Computed values

When neutral nickel on the hafnium site in rhombohedral HfNi4Al3 [R-3m, No. 166] (32-atom simulation cell) is calculated with r²SCAN+rVV10, the density of states within about 0.4 eV of the Fermi energy is 0.516 states/eV per atom.

We ran PBEsol on selenium-site phosphorus (next to 2 Cu and 2 Rh) in monoclinic Cu2RhSe4 [P2/m, No. 10] (site fraction 1/16) and found that its density of states within about 0.4 eV of the Fermi energy is 0.381 states/eV per atom.

When trigonal ZrPtSe2Te2 [P3m1, No. 156] is calculated with HSE06, the density of states within about 0.4 eV of the Fermi energy is 0.245 states/eV per atom.

We ran HSE06 on orthorhombic PbO2 [Pnma, No. 62] (remark: doubtful: the average over energy may be far from the value at the Fermi level itself, and can even change the other way) and found that its density of states within about 0.4 eV of the Fermi energy is 0.164 states/eV per atom.

When neutral hafnium on the titanium site in monoclinic HfTiMo2N2 [Pm, No. 6] (24-atom simulation cell) is calculated with PBEsol, the density of states within about 0.4 eV of the Fermi energy is 0.441 states/eV per atom.

When CaAgAl6 [P4/mmm] is calculated with BEEF-vdW, the density of states within about 0.4 eV of the Fermi energy is 0.265 states/eV per atom.

When cubic CoAl12 [Im-3, No. 204] is calculated with PBEsol, the density of states within about 0.4 eV of the Fermi energy is 0.402 states/eV per atom.

When hexagonal Mg3Hf3Zr [P6_3/m, No. 176] is calculated with MS2, the density of states within about 0.4 eV of the Fermi energy is 0.835 states/eV per atom.

We ran PBEsol on a neutral Zr vacancy (site 2 of 2) in Zr4NbN5 [R-3m] (30-atom cell) and found that its density of states within about 0.4 eV of the Fermi energy is 0.315 states/eV per atom.

When a neutral nitrogen-site vacancy (site 3 of 4) in monoclinic V3Mo5N8 [P2/m, No. 10] (32-atom simulation cell) is calculated with HSE06, the density of states within about 0.4 eV of the Fermi energy is 0.293 states/eV per atom.

We ran r2SCAN on monoclinic Y4SiSbTe2 [P2/m, No. 10] and found that its density of states within about 0.4 eV of the Fermi energy is 0.286 states/eV per atom.

We ran LDA on fluorite-type PtAl2 [Fm-3m, No. 225] and found that its density of states within about 0.4 eV of the Fermi energy is 0.388 states/eV per atom.